Computed values

crystal; space group; case; functional; result
Tb2FeC4; Ibam; (110) facet; RPA, on RPBE's structures; adsorption energy of CO in the RPA -1.12 eV
GaSb7(PO4)8; Cm; -; rev-vdW-DF2; "density 4.22 g/cm³; energy above competing phases 24 meV/atom"